diamond-cubic Ge (Fd-3m), vacancy of Ge next to interstitial F, at the measured lattice, charge -1, spin 1, about Cs symmetry by DD-PBE0 on HSE06 geometries (remark: the ground state is unsure; probably depends on the cell's size) => N↑ − N↓ summed over all F atoms 0.05 electrons, N↑ − N↓ summed over all Ge atoms 1.95 electrons
zircon-type HfSiO4, P-for-Si substitution next to a F-for-O substitution, charge state -1, total spin 1/2, approximate point group C1 by HSE06 (remark: this charge is never the stable one) => N↑ − N↓ summed over all F atoms 0.03 electrons, N↑ − N↓ summed over all Hf atoms 0.05 electrons, N↑ − N↓ summed over all O atoms 0.37 electrons, N↑ − N↓ summed over all P atoms 0.51 electrons, N↑ − N↓ summed over all Si atoms 0.04 electrons
wurtzite GaN, F-for-N substitution next to a F-for-N substitution, charge state +1, total spin 1/2, approximate point group C1 by r2SCAN on HSE06 geometries (remark: this charge is never the stable one) => N↑ − N↓ summed over all F atoms 0.03 electrons, N↑ − N↓ summed over all Ga atoms 0.61 electrons, N↑ − N↓ summed over all N atoms 0.36 electrons
monoclinic ZrO2 (P21/c), Ga on Zr's site next to interstitial F, charge -1, spin 1/2, about C1 symmetry by PBEsol on HSE06 geometries (remark: this charge is never the stable one) => N↑ − N↓ summed over all F atoms 0.00 electrons, N↑ − N↓ summed over all Ga atoms 0.00 electrons, N↑ − N↓ summed over all O atoms 1.02 electrons, N↑ − N↓ summed over all Zr atoms -0.02 electrons